| compound | symmetry | method | result |
|---|---|---|---|
| Cs3RbV2Br9 | C2/m | r2SCAN+U+rVV10 | magnetic moment 0.00 Bohr magnetons per atom |
| ZrPd6Sb | P4/mmm | DFT-r2SCAN | first-neighbor distance r(Pd–Pd) 2.79 Å; dNN(Zr–Pd) 2.81 Å; dNN(Pd–Sb) 2.84 Å |
| Y8Ge3AsTe3 | R-3m | r2SCAN+rVV10 | average volume per atom 28.3 A^3/atom |
| TiVMo2O6 | R3 | r2SCAN+U | spontaneous magnetization 0.31 T |
| CuAsOSe | P2_1 | DFT-r2SCAN | effective mass of holes in the b direction 0.57 m0; effective mass of holes in the a direction 2.8 m0 |
| La2OSe2 | Cmc2_1 | r2SCAN+rVV10 | hole effective mass along the c axis 0.98 m0; effective mass of holes in the b direction 3.1 m0; effective mass of holes in the a direction 4.6 m0 |
| Ca3AgSn3Bi2 | P-62m | r2SCAN+rVV10 | wavelength of the dip in R(λ) 670 nm; reflectance at the dip minimum 45 % |
| Ca3Ag2Si4O14 | C2/c | DFT-r2SCAN | splitting of the top two valence bands 0.00 eV |